Computed values

Formula  Symmetry  Theory  Remark  net magnetic moment μ [μ_B/atom]
rhombohedral Cu2Be2GeO5  R-3m  r2SCAN  the magnetic order is undecided  0.06
tetragonal SrCa2LaLuFe2Nb2As2N6S  I4mm  r2SCAN  -  0.00
hexagonal Mo2N  P63/mmc  r2SCAN+rVV10  -  0.00
tetragonal Ba2Sm2Fe4O11  P4/mmm  r2SCAN  4f moments left out  0.00